Calculated properties

## orthorhombic Sn3InLa6 [#25]
vdW-DF-cx results
heat of formation: -0.61 eV/atom